We ran HSE06 on a Ti substitutional on Hf complexed with a H interstitial defect in ferroelectric orthorhombic HfO2 (charge 0, spin 1/2, about C1 symmetry, nucleus: Hf with 7 O at 2.04 to 2.23 Å, 3.32 Å from the atom with the most spin) (remark: hardly checked against measurements for such a metal; the electron may be partly the host's own; the isotropic part lacks core polarization) and found that its A_iso(¹⁷⁷Hf) is 6.84 MHz and its ¹⁷⁷Hf anisotropic hyperfine parameter b (A∥ = a + 2b) is -0.16 MHz.